NiIr₂ in Immm, (100) slab, 12.1 Å thick film / optB88-vdW (remark: doubtful: it includes the strain energy of another functional's geometry) / surface energy: 3.12 J m⁻²
PdRuV₆ in Pm-3, neutral vanadium-on-ruthenium antisite defect, supercell size: 32 atoms / r2SCAN meta-GGA / DOS near E_F (about ±0.4 eV): 0.922 states/eV per atom
Ti4MoC4N in R-3m, neutral N interstitial, 40-atom cell / r2SCAN meta-GGA / DOS near E_F (about ±0.4 eV): 0.284 states/eV per atom
GeI₂ in P6₃mc, two-dimensional crystal, 1L / rev-vdW-DF2 / cleavage energy E_cl: 0.20 J m⁻²
Zn₂SeTe in I-42m / r2SCAN meta-GGA / ΔE_f: -0.69 eV atom⁻¹
Cu₂AgPt₉ in P4/mmm, neutral silver-on-platinum antisite defect (site 4 of 4), supercell size: 48 atoms / r2SCAN meta-GGA / DOS near E_F (about ±0.4 eV): 0.786 states/eV per atom
PtCo₄Ir₃ in P4mm, (110) slab, 9.3 Å thick film / HSE06 hybrid DFT (remark: doubtful: it includes the strain energy of another functional's geometry) / surface energy: 2.32 J m⁻²
Ge₁₅Si in P1, neutral germanium vacancy (site 8 of 15), 32-atom simulation cell, Ge-rich chemical potentials / r²SCAN+rVV10 (remark: doubtful) / formation enthalpy: 2.58 eV
IrZrAs in P-62m, (10-10) slab, 5.7 Å thick film / r2SCAN meta-GGA (remark: doubtful: the cells may differ in a second way, such as a distortion that only some of them made, so their differences needn't come from the stated change) / DOS near E_F (about ±0.2 eV): 0.666 states/eV per atom
Ta6W5Al in C2/m / HSE06 hybrid DFT / DOS near E_F (about ±0.4 eV): 0.576 states/eV per atom
CuCdAlTe3 in Cm, Pb substituting for Cu, 1 in 6 / PET-OMat-S (machine-learned potential) / substitution energy E_sub: 0.88 eV
Ni₉PtMn₂ in P-3m1 / DFT (PBEsol) / a: 5.011 Å / lattice parameter c: 6.142 Å / density ρ: 10.36 g/cm3 / nearest-neighbor distance averaged over all atoms: 2.481 Å / shortest nearest-neighbor distance: 2.469 Å
V₂RbCsN₄ in F-43m / optB86b-vdW (remark: doubtful: the cell and its end members may not have kept one structure) / ΔH_mix relative to RbVN₂ (I-42d) and CsVN₂ (I-42d): 3.428 meV/atom
Zn₅Pd₄Hf in P4/mmm, (101) slab, 6.0 Å thick film / PET-MAD-S 1.6 (machine-learned potential) / surface energy: 1.61 J m⁻²
ZrSc₄ in I4/m / N12 (remark: doubtful: it includes the strain energy of another functional's geometry) / ΔE_f: 0.06 eV atom⁻¹
Ru2GaB in C2/c / DFT (PBEsol) / DOS near E_F (about ±0.4 eV): 0.427 states/eV per atom